Calculated properties

YInPt2O7 (space group Imma)
functional: DFT (PBEsol)
calculated band gap: 1.8 eV

tetragonal PbRuBa2S6 (space group P4/mmm), under 1 GPa pressure
functional: mBEEF
calculated band gap: 0.0 eV